{"compound": "Ir2La3PdSn3", "space_group": "P-62m", "method": "r2SCAN", "states at Fermi level with spin-orbit coupling [per eV per atom]": 0.42}
{"compound": "RbTcO2F4", "space_group": "P-421m", "method": "r2SCAN+rVV10", "electron mass (in the ab plane) [m_e]": 27}